Task: estimate the RPBE//r2SCAN+rVV10 result for the reaction C7H18NSi* → CH2* + C6H16NSi* at a full inhibitor layer of (diethylamino)trimethylsilane (bound by SiMe3(NEt2) → SiC7H18N* + ½ H2; 2.0 per nm²) on clean (110) facet of W (in-plane cell area 1.48 nm²) (remark: r2SCAN+rVV10 missed its lab check on layers' densities and losses).
Answer: activation barrier -0.24 eV

Task: estimate the rev-vdW-DF2//r2SCAN+rVV10 result for MoO2Cl2 adsorbed on a full inhibitor layer of butanethiol (bound by BuSH + F* → C4H9S* + HF; 4.2 per nm²) on amorphous HfO2 with 6.7 F per nm² (1.19 nm² cell) (remark: not checked against measurements; one patch of a glass that a learned potential made; the slab has a lower form).
Answer: molecular adsorption energy (negative if bound) -0.85 eV

Task: estimate the rev-vdW-DF2//r2SCAN+rVV10 result for the reaction CoCp2 → C10H9Co* + H* (by C-H scission; CoCp2 = bis(cyclopentadienyl)cobalt) at a full inhibitor layer of (dimethylamino)trimethylsilane (bound by SiMe3(NMe2) → SiC5H14N* + ½ H2; 1.9 per nm²) on clean (0001) facet of Ru (in-plane cell area 1.57 nm²) (remark: not checked against measurements; the inhibitors move aside, over an unknown barrier).
Answer: reaction energy (from the separated reactants to the adsorbed products) -0.79 eV

Task: estimate the ωB97M-V//r2SCAN+rVV10 result for the reaction O-H* + Cu(dmap)2 → O-Cu(dmap)* + Hdmap (Cu(dmap)2 = bis(1-dimethylamino-2-propoxo)copper) on methylated amorphous SiO2 with 2.8 Si-CH3/nm² and 1.4 OH/nm² (model of SiOCH) (in-plane cell area 1.45 nm²) (remark: r2SCAN+rVV10 missed its lab check on barriers; one patch of a glass that a learned potential made; the slab may have a lower form).
Answer: activation barrier (from the adsorbed state) 0.29 eV and transition-state energy (relative to the separated reactants) -1.14 eV

Task: estimate the transition-state theory on optB88-vdW//r2SCAN+rVV10 result for Mo(CO)6 adsorbed on a full inhibitor layer of methanesulfonic acid (bound by MeSO3H → CH3SO3* + ½ H2; 5.6 per nm²) on clean (100)-oriented TiN surface (in-plane cell area 1.78 nm²) (remark: not checked against measurements; with estimated vibrations).
Answer: log10 of the rate constant of molecular desorption in s⁻¹ (150 °C) 12.2 and log10 of the rate constant of molecular desorption in s⁻¹ (250 °C) 13.0

Q: What does r2SCAN+rVV10 give for the reaction [C6H5O]* + Ru(EtCp)2 → EtCp* + [C6H5O]Ru(EtCp) (Ru(EtCp)2 = bis(ethylcyclopentadienyl)ruthenium) at a full inhibitor layer of phenol (bound by phenol → C6H5O* + H*; 1.7 per nm²), less one molecule per cell, on amorphous Si3N4 with 4.3 NH2 and 4.3 NH per nm² (1.16 nm² cell) (remark: not checked against measurements; from a constrained structure, not a true saddle; its edge-sharing tetrahedra may be unusually reactive; one patch of a glass that a learned potential made; the slab has a lower form)?
A: The transition-state energy (relative to the separated reactants) is 4.34 eV and the activation barrier (from the adsorbed state) is 5.54 eV.

Task: estimate the r2SCAN+rVV10 result for the reaction Mo(CO)6 → Mo(CO)5* + CO* on cobalt (0001) with 100% of its fcc hollows filled by adsorbed H (in-plane cell area 0.84 nm²).
Answer: Mo-C distance at the transition state (a bond that the reaction breaks) 2.22 Å, lower bound on the transition state's imaginary frequency 114 cm-1 and zero-point correction to the transition-state energy (relative to the separated reactants) 0.02 eV

Task: estimate the transition-state theory on rev-vdW-DF2//r2SCAN+rVV10 result for the reaction Si-H* + Hf(OiPr)4 → Si-OiPr* + HfH(OiPr)3 (Hf(OiPr)4 = tetraisopropoxohafnium) on H-passivated Si(100)-2×1 with each dimer atom bonded to one H (2.36 nm² surface unit cell, gas-phase pressure of 10 Pa) (remark: not checked against measurements).
Answer: Arrhenius activation energy of desorption of the gaseous product (250 °C) 0.89 eV and log10 of the rate constant of desorption of the gaseous product in s⁻¹ (250 °C) 11.1

Q: What does r2SCAN+rVV10 give for the reaction Ru(acac)2(CO)2 → Ru(acac)(CO)2* + acac* (Ru(acac)2(CO)2 = bis(acetylacetonato)dicarbonylruthenium) at a full inhibitor layer of aniline (bound by aniline → C6H6N* + ½ H2; 5.4 per nm²), less one molecule per cell, on bare Cu(111) (1.48 nm² cell) (remark: a surface atom is drawn up, over an unknown barrier; an unconfirmed saddle; the inhibitors move aside, over an unknown barrier)?
A: The reacting Ru-O distance at the transition state (shorter of two) is 2.11 Å, the reacting Ru-O distance at the transition state (longer of two) is 2.76 Å, the reacting Ru-Cu distance at the transition state is 2.47 Å and the reacting O-Cu distance at the transition state is 1.99 Å.

Task: estimate the transition-state theory on r2SCAN+rVV10 result for the reaction WCl5 → WCl4* + Cl* on clean (110) facet of Mo (1.12 nm² surface unit cell, gas-phase pressure of 10 Pa) (remark: this method missed its lab check on sticking probabilities; a lower path may exist; a structure isn't fully relaxed; with estimated vibrations).
Answer: log10 of the net rate per site in s⁻¹, ignoring competing reactions (150 °C) 4.1, log10 of the net rate per site in s⁻¹, ignoring competing reactions (250 °C) 4.1, log10 of the net rate per site in s⁻¹, ignoring competing reactions (350 °C) 4.0 and log10 of the net rate per site in s⁻¹, ignoring competing reactions (450 °C) 4.0

Task: estimate the optB88-vdW//r2SCAN+rVV10 result for the reaction Ru(C6H6)(chd) → C12H13Ru* + H* (by C-H scission, on the surface's metal atoms; Ru(C6H6)(chd) = (benzene)(1,3-cyclohexadiene)ruthenium) on distorted bare cubic TaN(100) surface (in-plane cell area 1.54 nm²) (remark: r2SCAN+rVV10 missed its lab check on barriers; a higher saddle may lie on the way; a lower path may exist; a structure isn't fully relaxed; its electronic state is in doubt; the ideal slab's distortion is peculiar to this cell).
Answer: transition-state energy (relative to the separated reactants) -1.45 eV

Task: estimate the transition-state theory on rev-vdW-DF2//r2SCAN+rVV10 result for the reaction C8H11O2Si* + H* → C6H6 + C2H6O2Si* at a full inhibitor layer of trimethoxy(phenyl)silane (bound by SiPh(OMe)3 + H* → SiC8H11O2* + CH4O; 1.8 per nm²) on amorphous Al2O3 film surface with an areal OH density of 7.2/nm² (in-plane cell area 1.11 nm²) (remark: r2SCAN+rVV10 missed its lab check on layers' densities and losses; one patch of a glass that a learned potential made; the slab has a lower form; with estimated vibrations).
Answer: log10 of the rate constant of the forward reaction in s⁻¹ (250 °C) -0.8